{"formula": "tetragonal FeCu4S4", "sg": "I-42m", "case": "Sn_Fe, 1 in 4", "xc": "HSE06", "density of electronic states g(E) within roughly 0.4 eV on either side of the Fermi level [states/eV per atom]": 0.240, "spin polarisation of the electronic states near the Fermi level [%]": 61.10, "total magnetic moment per cell [Bohr magnetons]": 12, "maximum local spin moment [Bohr magnetons]": 3.597}
{"formula": "tetragonal Ta2Se", "sg": "P4/nmm", "case": "Zn_Ta (14-fold site), 1 in 16", "xc": "r2SCAN", "density of electronic states g(E) within roughly 0.4 eV on either side of the Fermi level [states/eV per atom]": 0.513}